Computed values

Formula; Symmetry; System; Method; E_vac − E_VBM [eV]
thortveitite (Sc2Si2O7); C2/m; (110) surface, ending in 2 O over Sc, from the bulk band edges; HSE06 hybrid DFT; 8.7